Computed values

* SrCaTa2O6 (I-42m), at 12 GPa: PBEsol mean density of states in a window of roughly ±0.2 eV centred on EF 0.265 states/eV per atom
* MoTiN2 (P6_3/mmc), (0001) biaxial strain, ε = -3%: r²SCAN mean density of states in a window of roughly ±0.2 eV centred on EF 0.558 states/eV per atom, total energy per atom referenced to zero strain 40.67 meV/atom, average in-plane stress (tensile positive) -23.44 GPa
* HfWSiPd (Pmmm), P = 10 GPa: r²SCAN+SOC mean density of states in a window of roughly ±0.2 eV centred on EF 0.485 states/eV per atom
* Co2Pd2GeSi3 (Pm): PBEsol mean density of states in a window of roughly ±0.2 eV centred on EF 0.318 states/eV per atom
* W3Ti2 (Fmmm), (010) biaxial strain, ε = -0.75%: r²SCAN mean density of states in a window of roughly ±0.2 eV centred on EF 1.043 states/eV per atom, total energy per atom referenced to zero strain 1.932 meV/atom, average in-plane stress (tensile positive) -2.714 GPa
* Ga2Sc2Mg (P4/mbm), (001) biaxial strain, ε = +1%: r²SCAN mean density of states in a window of roughly ±0.2 eV centred on EF 0.648 states/eV per atom
* Pt2Si3C3Sn2 (P3m1), (11-20) biaxial strain, ε = +2.4%: r²SCAN mean density of states in a window of roughly ±0.2 eV centred on EF 0.279 states/eV per atom
* Pd (palladium) (I4/mmm): vdW-DF2 mean density of states in a window of roughly ±0.2 eV centred on EF 1.684 states/eV per atom, Fermi-surface average of vF 3.599 10⁵ m/s